Simulation summary

We ran rev-vdW-DF2 on tin monoxide in Pmn21, #31 and found that its hole effective mass (harmonic mean over directions) is 0.883 m_e. We ran PBE+D3 on InAlS3 in R-3, #148 and found that its hole effective mass (harmonic mean over directions) is 0.726 m_e.